CuGe2O5 [P-1], on the lattice of CdGe2O5 | BLYP+D3(BJ) | magnetization M 0.1 μB per atom
C<sub>2</sub>I<sub>4</sub>O<sub>2</sub>Pt<sub>2</sub> [C2/c], 1 GPa | rVV10 | hole effective mass (harmonic mean over directions) 1.682 m₀
intermetallic Ta<sub>2</sub>Ir<sub>5</sub>Rh [Amm2] | DFT (PBEsol) | DOS within ~0.2 eV of E<sub>F</sub> 0.396 states/eV per atom
Li4IrO4 [I4/m] | BEEF-vdW (remark: not the ground state) | enthalpy of formation -1.6 eV atom⁻¹
intermetallic Fe<sub>7</sub>Ni<sub>2</sub> [P-3m1] | HSE06 hybrid DFT | theoretical bandgap 0.0 eV
tantalum chromium telluride Ta<sub>2</sub>CrTe<sub>6</sub> [C2/m] | rVV10 | a 17.29 Å | b lattice parameter 3.748 Å | c lattice constant 8.246 Å | mass density 7.743 g/cc | mean NN distance 2.767 Å | conventional unit-cell parameter β 108.8 deg
In<sub>2</sub>AlPdRh<sub>2</sub>Zr<sub>3</sub> [Amm2] | r2SCAN meta-GGA | DOS within ~0.2 eV of E<sub>F</sub> 0.488 states/eV per atom
PbB<sub>2</sub>S<sub>4</sub> [I422], in the unit cell of PbB<sub>2</sub>Se<sub>4</sub> | TASK (remark: doubtful) | electron band mass 0.57 m₀